Crystal & Symmetry & System & Functional & Computed band gap [eV] \\
\hline
Ag$_{7}$Ge & #225 & on the lattice of Pd7Ge & DFT (PBEsol) & 0.00 \\